Computed values

- CoCu (11-20) surface [P-6m2, no. 187], 7.4 Å film: MEAM (force field) specific surface energy 1.7 J m-2
- CdGeN2 [P3m1], (11-20) surface, 4.9 Å film: PBEsol ionization potential 5.3 eV